At the rev-vdW-DF2 level, Mn_2 on the (101) surface of α-cristobalite SiO₂ bearing 4.9 F atoms per nm² (most stable cluster geometry obtained, surface reaction not included) (remark: the same calculation in r2SCAN+rVV10 missed its lab check; rests on an intact structure that is metastable against reacting with the surface) shows an energy gain per atom on clustering of isolated adatoms (positive if clustering is favorable) of 0.50 eV, a binding energy of one atom to the rest of the adsorbed cluster, relative to an isolated adatom (positive if bound) of 1.01 eV and a binding energy per atom relative to free atoms (positive = bound) of 0.64 eV.
At the r2SCAN+rVV10 level, Au_3 on ML 1T-PtSe₂ (most stable cluster geometry obtained, surface reaction not included) (remark: this method missed its lab check) shows an energy gain per atom on clustering of isolated adatoms (positive if clustering is favorable) of 0.74 eV, a binding energy of one atom to the rest of the adsorbed cluster, relative to an isolated adatom (positive if bound) of 1.28 eV, an excess energy per atom relative to the bulk metal of 1.53 eV and a binding energy per atom relative to free atoms (positive = bound) of 2.29 eV.
According to GGA-PBEsol, monolayer MoTe₂ with an adsorbed Mn_3 cluster (most stable cluster geometry obtained, surface reaction not included) (remark: the same calculation in r2SCAN+rVV10 missed its lab check; an atom lies within the surface; includes the cost of raising sunken adatoms to the surface; rests on an intact structure that is metastable against reacting with the surface) has an energy gain per atom on clustering of isolated adatoms (positive if clustering is favorable) of -1.05 eV.
According to r2SCAN+rVV10, a 2-atom Pd cluster on bare Ge(100), with buckled dimers (p(2×2)) (lowest form found, including any reaction with the surface) (remark: this method missed its lab check; an atom lies within the surface; the lowest form lies wholly beneath the top layer; it reacts with the surface, and a lower structure may well be missing) has an energy gain per atom on clustering of isolated adatoms (positive if clustering is favorable) of -0.14 eV and a binding energy per atom relative to free atoms (positive = bound) of 4.34 eV.